First-principles data

the reaction CH3C(O)CHC(CH2)O* → CH3C(O)CHCCH2* + O* on Si-terminated PtSi(011) (axes b < a < c) precovered with 15.8 Si per nm², 1.58 nm² cell | r2SCAN+rVV10//rev-vdW-DF2 (remark: the same calculation in rev-vdW-DF2 missed its lab check on clean surfaces' barriers; the surface itself rearranges; the layer rearranges into a higher form than its reference, and a lower one may exist; the search may have missed a lower arrangement of the layer; the barrier may be too low, as DFT didn't follow the whole path; the clean surface was searched harder than the layer) | transition-state energy relative to that on the clean surface, both referenced to the gas phase: 0.09 eV
reaction Ru(C2H5)Cp(CO)2* → Ru(C2H5)(CO)2* + (Cp)* on Ru(0001) precovered with 10.1 H per nm², supercell area of 1.59 nm² | optB88-vdW//rev-vdW-DF2 (remark: the same calculation in rev-vdW-DF2 missed its lab check on clean surfaces' barriers; the barrier may be too high, as the path starts above the reactants' lowest state; the search may have missed a lower arrangement of the layer; DFT didn't follow the whole path; the clean surface's value is doubtful) | transition-state energy relative to that on the clean surface, both referenced to the gas phase: 1.11 eV
surface reaction SiHCl$_3$_ad → SiHCl$_2$_ad + Cl_ad on Si-terminated MoSi$_2$(112) (tetragonal phase) in the presence of 12.1 coadsorbed O per nm², supercell area of 1.24 nm² | RPBE//rev-vdW-DF2 (remark: the layer has a lower arrangement that the search missed; the surface itself rearranges; may include a further rebuilding of the surface; the barrier may be too low, as DFT didn't follow the whole path; it binds differently on the clean surface) | transition-state energy relative to that on the clean surface, both referenced to the gas phase: 0.74 eV
surface reaction H$_2$O(ads) + F(ads) → HF(ads) + OH(ads) on Mo(321) bearing 10.8 preadsorbed F per nm², supercell area of 1.11 nm² | rev-vdW-DF2 (remark: this method missed its lab check on clean surfaces' barriers; it binds differently on the clean surface) | transition-state energy relative to that on the clean surface, both referenced to the gas phase: 1.28 eV